| Compound | Symmetry | Functional | Remark | ΔHf [eV/atom] | experiment |
|---|---|---|---|---|---|
| In2SnSe4 | C2/m | optB88-vdW | - | -0.48 | - |
| HfZrCu2 | P4mm | GGA-PBEsol | - | -0.15 | - |
| rhombohedral ZrSc2N2 | R-3m | optB88-vdW | - | -1.77 | - |
| cubic MgSc2Ba | Fm-3m | r²SCAN | - | 0.35 | - |
| RbKAgSb | Ama2 | GGA-PBEsol | - | -0.36 | - |
| rhombohedral Sn3Te4 | R-3m | r2SCAN+SOC | doubtful: it includes the strain energy of another functional's geometry | -0.22 | - |
| tetragonal Al5ZrY4 | P4/mmm | PET-OMat-S (machine-learned potential) | - | -0.40 | - |
| orthorhombic Mo2Ta | Cmcm | r²SCAN | - | -0.13 | - |
| monoclinic PbSnSr2Br8 | C2/m | LDA | - | -1.99 | - |
| monoclinic HfSe2I2 | C2/m | vdW-DF-cx | doubtful: it includes the strain energy of another functional's geometry | -1.11 | - |
| monoclinic NbAlO4 | P2/c | LDA | doubtful: it includes the strain energy of another functional's geometry | -3.26 | - |
| rhombohedral Mn2Ta3 | R-3m | RPA@r2SCAN | - | -0.11 | - |
| tetragonal Al5Cu4Ru | P4/m | OFR2 | - | -0.35 | - |
| rhombohedral AuNa3C4N4 | R3c | optB86b-vdW | doubtful: it includes the strain energy of another functional's geometry | -0.12 | - |
| tetragonal ordered CdS0.4Se0.2Te0.4 | I-4m2 | PET-OMat-S+D3(BJ) (machine-learned potential) | - | -0.50 | - |
| alpha-MgH2 | P42/mnm | PET-OMAD-S (machine-learned potential) | - | -0.21 | formation enthalpy = -74.6 kJ/mol, or -0.258 eV/atom |
| monoclinic Au2AgPd3O6 | P2/m | GGA-PBEsol | - | -0.27 | - |
| rhombohedral CuIr2Ba | R3m | vdW-DF-C09 | doubtful: it includes the strain energy of another functional's geometry | -0.04 | - |
| La2Fe2O3S2 | I4/mmm | r²SCAN | - | -2.34 | - |
| hexagonal Ti3Ta2N5 | P-6m2 | HSE | - | -1.45 | - |
| La4Se5S | Pm | PET-MAD-S 1.6 (machine-learned potential) | - | -2.32 | - |
| orthorhombic PbCa3Se4 | Pmmm | r2SCAN+SOC | - | -1.87 | - |
| cubic SnPtMgLi | F-43m | revTPSS | - | -0.67 | - |
| rhombohedral ZnNi3CuHf | R3m | N12 | - | -0.35 | - |
| Ga4P2AsSb | I-4 | LDA | - | -0.29 | - |
| tetragonal Al2Mg6Ba | P4/mmm | HSE | doubtful: it includes the strain energy of another functional's geometry | -0.09 | - |
| monoclinic Al3Cd3SbAs2Se3 | Cm | PET-MAD-S 1.6 (machine-learned potential) | - | -0.63 | - |
| monoclinic AgCu3Rb2Fr2Te4 | Cm | PET-MAD-S 1.6 (machine-learned potential) | - | -0.69 | - |
| monoclinic Zn4Mg2TeSSe4 | C2/m | r2SCAN+rVV10 | - | -0.79 | - |
| orthorhombic Sn2Cu2AuAg3 | Amm2 | r²SCAN | - | 0.07 | - |
| hexagonal Sn2ZnTi6 | P-62m | r²SCAN | - | -0.26 | - |
| tetragonal Bi2SnAu3 | I4/mmm | optB88-vdW | - | 0.00 | - |